First-principles data

initially bare GaN(10-10), after replacing 2 N by 3 O at 4.1 places per nm², 0.99 nm² cell by r²SCAN+rVV10 -> mean Bader charge per added oxygen atom bonded to 3 Ga -1.33 e, average O-Ga distance for added O with 3 bonded Ga neighbors 1.898 Å
initially clean α-Al$_{2}$O$_{3}$(1$\bar{1}$02) slab in which 6.6 oxygen atoms per nm² have each been exchanged for 2 Br, A = 1.22 nm² per surface cell by r²SCAN+rVV10 (remark: a rebuilt layer, which a real surface needn't reach) -> mean Bader charge per added bromine atom bonded to 1 Al -0.78 e, average Br-Al distance for added Br with 1 bonded Al neighbors 2.251 Å
pristine p(2×2)-reconstructed Si$_{0.5}$Ge$_{0.5}$(100) slab with tilted dimers after Cl adsorption at 3.3 per nm², A = 1.23 nm² per surface cell by r²SCAN+rVV10 (remark: one random arrangement of the alloy) -> mean Bader charge per added chlorine atom bonded to 1 Si -0.78 e, average Cl-Si distance for added Cl with 1 bonded Si neighbors 2.078 Å
initially clean Rh(111) after adsorption of 8.0 F atoms per nm², A = 0.75 nm² per surface cell by r²SCAN+rVV10 (remark: r2SCAN+rVV10's magnetism here may be an artefact) -> Bader charge averaged over added fluorine atoms that occupy fcc hollow sites and bind 3 Rh each -0.59 e, mean bonded F–Rh interatomic distance for added fluorine occupying an fcc hollow and attached to 3 Rh 2.244 Å
initially bare cubic TaN(100), after adsorbing 5.2 O per nm², 0.77 nm² cell by r²SCAN+rVV10 (remark: a rebuilt layer, which a real surface needn't reach; the starting surface has a lower form) -> mean Bader charge per added oxygen atom bonded to 2 Ta -1.17 e, average O-Ta distance for added O with 2 bonded Ta neighbors 1.909 Å
HBr-modified α-MoO$_{3}$(010) (5.4 molecules/nm² adsorbed on the bare surface), A = 1.29 nm² per surface cell by r²SCAN+rVV10 (remark: a rebuilt layer, which a real surface needn't reach; the slab may be too thin) -> mean Bader charge per added bromine atom bonded to 1 Mo -0.37 e, average Br-Mo distance for added Br with 1 bonded Mo neighbors 2.422 Å
H-adsorbed β-Si$_{3}$N$_{4}$(10$\bar{1}$0) (13.6 atoms/nm² added to the pristine surface), A = 1.32 nm² per surface cell by r²SCAN+rVV10 (remark: a rebuilt layer, which a real surface needn't reach) -> mean Bader charge per added hydrogen atom bonded to 1 Si -0.72 e, average H-Si distance for added H with 1 bonded Si neighbors 1.482 Å
initially clean W(110) after adsorption of 1.2 S atoms per nm², A = 0.85 nm² per surface cell by r²SCAN+rVV10 -> mean Bader charge per added sulfur atom bonded to 4 W -0.91 e, average S-W distance for added S with 4 bonded W neighbors 2.586 Å